Calculations on TaNb2N3 (#187) with PET-OMat-S (machine-learned potential) yield a formation energy from the elements of -1.2 eV/atom. Calculations on B4N2AsP (R3m) with DFT-PBE yield a formation energy from the elements of 0.0 eV/atom. With PET-MAD-S 1.6 (machine-learned potential), we obtain for Cd2SSe (P3m1) a formation energy from the elements of -0.8 eV/atom. Calculations on rhombohedral germanium selenide with MACE-MPA-0 (machine-learned potential) yield a formation energy from the elements of -0.2 eV/atom. Experimentally, GeSe (Pnma) has a formation enthalpy of -50.3 kJ/mol (298.15 K). With revTPSS, we obtain for barium iron tantalate (Ba2FeTaO6) (#123) (remark: doubtful) a formation energy from the elements of -2.6 eV/atom. Calculations on GeSiO4 (#20) with PBE+D3(BJ) (remark: doubtful: it includes the strain energy of another functional's geometry) yield a formation energy from the elements of -2.2 eV/atom. Calculations on a two-dimensional structure of Bi4InSbTe9 (#8) (1-layer) with PBE+D3(BJ) yield a formation energy from the elements of -0.1 eV/atom. With DFT-r2SCAN, we obtain for SiGe7 (#146) a formation energy from the elements of 0.2 eV/atom.